Calculated properties

[r2SCAN+rVV10] tetragonal CaCl6Cs2Cu (I4/mmm): hole mass (in the ab plane) = 4.6 m_e
[r2SCAN] LiAg4F5 (I4): hole mass (in the ab plane) = 2.5 m_e, hole mass (along c) = 34 m_e
[r2SCAN] monoclinic Ca2K3O6Sb (C2/m): hole mass (at 4° from a) = 3.1 m_e, hole mass (along b) = 3.9 m_e, hole mass (at 4° from the normal to the ab plane) = 11 m_e
[r2SCAN] orthorhombic F4K2Sr (Pbam): hole mass (along b) = 14 m_e, hole mass (along a) = 19 m_e
[r2SCAN+U] BaCo2V2O8 (R-3): hole mass (in the ab plane) = 3.5 m_e
[r2SCAN+rVV10] monoclinic Cs2Na2NpTe4 (C2/m): hole mass (along b) = 1.8 m_e, hole mass (at 3° from a) = 3.5 m_e, hole mass (at 3° from the normal to the ab plane) = 37 m_e
[r2SCAN+U] rhombohedral Mn2O6SnZr (R3): hole mass (in the ab plane) = 11 m_e, hole mass (along c) = 4.1 m_e
[r2SCAN+rVV10] Rb4AuI2Cl (P2/m): hole mass (along b) = 2.7 m_e, hole mass (along a) = 4.0 m_e, hole mass (normal to the ab plane) = 16 m_e
[r2SCAN+rVV10] triclinic C22H14N2 (P-1): hole mass (at 2° from b) = 3.2 m_e, hole mass (at 5° from the normal to the bc plane) = 5.5 m_e, hole mass (at 12° from c) = 33 m_e
[r2SCAN+rVV10] monoclinic Cl2I4K2Re (C2/m): hole mass (normal to the bc plane) = 1.1 m_e, hole mass (along c) = 2.5 m_e, hole mass (along b) = 2.5 m_e
[r2SCAN+rVV10] orthorhombic Cs5F2O4Ru (Amm2): hole mass (along c) = 5.2 m_e, hole mass (along b) = 32 m_e
[r2SCAN] trigonal CsO8PmS2 (P-3): hole mass (in the ab plane) = 7.2 m_e, hole mass (along c) = 13 m_e
[r2SCAN] rhombohedral As4CdGa4Se (R3m): hole mass (in the ab plane) = 0.34 m_e, hole mass (along c) = 2.5 m_e
[r2SCAN+rVV10] triclinic C7H10CuN2O6 (P-1): hole mass (at 14° from [110]) = 5.2 m_e, hole mass (at 22° from [011]) = 8.0 m_e, hole mass (at 23° from [1−11]) = 38 m_e
[r2SCAN] SrLa4Si3O13 (P63): hole mass (in the ab plane) = 25 m_e, hole mass (along c) = 0.93 m_e
[r2SCAN] rhombohedral Al3F12Fr2Na (R-3m): hole mass (in the ab plane) = 15 m_e, hole mass (along c) = 34 m_e